- alpha-quartz SiO2 in P3221, B on Si's site next to Sn on Si's site, charge -1: DFT-r2SCAN (remark: such values missed their lab check) initial-state O 1s core-level shift ΔE$_B$ with respect to the perfect crystal for the atom at 3.1 Å from the defect centre -1.01 eV, initial-state Si 2p core-level shift ΔE$_B$ with respect to the perfect crystal for the atom at 3.2 Å from the defect centre -1.00 eV, initial-state Si 2p core-level shift ΔE$_B$ with respect to the perfect crystal for the atom at 3.5 Å from the defect centre -1.08 eV, initial-state Si 2p core-level shift ΔE$_B$ with respect to the perfect crystal for the atom at 3.7 Å from the defect centre -0.91 eV, initial-state Si 2p core-level shift ΔE$_B$ with respect to the perfect crystal for the atom at 3.8 Å from the defect centre -1.18 eV, initial-state Si 2p core-level shift ΔE$_B$ with respect to the perfect crystal for the atom at 4.1 Å from the defect centre -0.85 eV
- m-hafnium(IV) oxide, (Al$_{Hf}$ + H$_{i}$) complex, net charge -2 e: DFT-r2SCAN (remark: such values missed their lab check) initial-state O 1s core-level shift ΔE$_B$ with respect to the perfect crystal for the atom at 2.9 Å from the defect centre -0.62 eV, initial-state O 1s core-level shift ΔE$_B$ with respect to the perfect crystal for the atom at 3.5 Å from the defect centre -0.66 eV, O 1s E$_B$(defective) − E$_B$(pristine), initial state only, single atom, 3rd highest value of 3 kinds of site at 3.7 Å from the defect centre -0.57 eV, initial-state O 1s core-level binding energy shift relative to the pristine crystal for an atom 3.7 Å from the defect center (2nd highest value among 3 inequivalent site types at that distance) -0.38 eV, initial-state ΔE$_B$(O 1s), defective minus perfect crystal, for a single atom 3.7 Å from the defect centre (highest signed value of 3 site types there) -0.30 eV, initial-state O 1s core-level shift ΔE$_B$ with respect to the perfect crystal for the atom at 4.1 Å from the defect centre -0.50 eV
- ordered Hf$_{0.5}$Zr$_{0.5}$O$_2$ in Pc, O$_{i}$ defect, polar orthorhombic phase, alternating Hf/Zr (001) layers, charge state 0, O site coordinated by 2 Zr (2.04–2.16 Å) and 1 Hf (2.13 Å): DFT-r2SCAN (remark: such values missed their lab check) initial-state O 1s core-level shift ΔE$_B$ with respect to the perfect crystal for the atom at 4.9 Å from the defect centre 0.18 eV